First-principles data

Calculations on MgZnHfO4 (Cm, no. 8) with HSE06 yield a theoretical minimum direct energy gap of 4.915 eV and a median of the optical transition energies of 11.27 eV.

With HSE06, we obtain for SrMgAg5 (I-4m2, no. 119) ((001) in-plane biaxial strain of +1%) a DOS within ~0.2 eV of EF of 0.348 states/eV per atom, a strain-induced change in total energy of 1.329 meV/atom and an average in-plane normal stress (+ tensile, − compressive) of 1.058 GPa.

Calculations on BiNbO4 (Cmc2_1, no. 36) with HSE06 yield an enthalpy of formation of -2.19 eV atom⁻¹.

Calculations on Sn2CuO3 (P2_1/m, no. 11) with r²SCAN+rVV10 yield a mean Cu-site bond distance (CN = 4) of 1.950 Å.

With PBEsol, we obtain for Ti3VC4 (Cmmm, no. 65) a V/N of 9.6 Å³/atom.

Calculations on Li2HgSnS2Te2 (Ama2, no. 40) with PET-OMAD-S+D3(BJ) (machine-learned potential) yield a V/N of 25.2 Å³/atom.

With r2SCAN, we obtain for Al3In2N2Sb3 (Cm, no. 8) an enthalpy of formation of -0.26 eV atom⁻¹.

With LDA, we obtain for Ca6AlFeO2 (Fm-3m, no. 225) a DOS within ~0.2 eV of EF of 1.294 states/eV per atom, a spin polarization near the Fermi level of -59.94 % and a highest spin moment of any atom of 2.533 μ_B.

With r²SCAN+rVV10, we obtain for Ti3Pd4Si4 (Immm, no. 71) an enthalpy of formation of -0.75 eV atom⁻¹.

With r2SCAN, we obtain for W4Ge3Si5 (Cm, no. 8) (+3.6% biaxial strain parallel to (010), zero out-of-plane strain) a DOS within ~0.4 eV of EF of 0.176 states/eV per atom, a strain-induced change in total energy of 57.30 meV/atom and an average in-plane normal stress (+ tensile, − compressive) of 16.57 GPa.

Calculations on PtNi3S6 (R-3, no. 148) (R-3 configuration, 12% heteroatomic pairs) with PBEsol yield a V/N of 15.1 Å³/atom.

Calculations on K2GeClBr5 (I4mm, no. 107) with PBEsol yield a V/N of 29.6 Å³/atom.

Calculations on Sb2Ga2SSe5 (Cm) (+1.5% uniaxial strain along [001], other dimensions held) with HSE06+D3 yield a theoretical minimum direct energy gap of 1.179 eV, a strain-induced change in total energy of 0.977 meV/atom and a tension-positive uniaxial stress of 0.942 GPa.

With rigid-ion Morse (force field), we obtain for delafossite ScCuO2 (R-3m) (+4.5% biaxial strain in the (0001) plane, other dimensions held) a strain-induced change in total energy of 41.89 meV/atom and an average in-plane normal stress (+ tensile, − compressive) of 10.53 GPa.

With r2SCAN, we obtain for Ru7Ge3Si (P-6m2) a V/N of 14.8 Å³/atom.

With MACE-MPA-0 (machine-learned potential), we obtain for Pd3In2Sn3 (R-3m, no. 166) an enthalpy of formation of -0.19 eV atom⁻¹.

With r2SCAN, we obtain for Pb7Bi3O2 (I4/mmm, no. 139) a softest optical mode frequency at q = 0 (negative if unstable) of -74.85 cm^-1.

Calculations on Mn5Fe4Rh (P4/mmm, no. 123) with optPBE-vdW yield a magnetic moment of 1.64 μ_B/atom.

With LDA, we obtain for Sc2CoIn (P4/mmm, no. 123) a DOS within ~0.2 eV of EF of 0.678 states/eV per atom, a ⟨vF⟩ of 3.896 10⁵ m/s and a highest spin moment of any atom of 0.000 μ_B.

Calculations on Co4Si5 (I4/mmm, no. 139) (in the Co4Ni5 lattice) with SOGGA yield a DOS within ~0.2 eV of EF of 0.392 states/eV per atom.

With PBEsol, we obtain for EuPt (P63/mmc) an elastic constant C12 of 59.38 GPa, an elastic constant C13 of 61.43 GPa, an elastic constant C33 of 166.9 GPa, an elastic constant C44 of 32.12 GPa, a highest spin moment of any atom of 6.695 μ_B and a Hill-averaged Poisson ratio of 0.337.

Calculations on CrRhPd6 (P4/mmm, no. 123) with r²SCAN+rVV10 (remark: doubtful) yield a magnetic moment of 0.00 μ_B/atom.

Calculations on CFN (I4mm, no. 107) (4 GPa) with HSE06+BSE yield an exciton binding energy (lowest direct state) of 3.762 eV, an energy of the first bright exciton of 5.316 eV and a real part of the complex refractive index at 589 nm with excitonic effects of 1.614.

With SG4, we obtain for MgZn6S6Se (R3m, no. 160) (0.5 GPa) a me* of 0.16 m_e.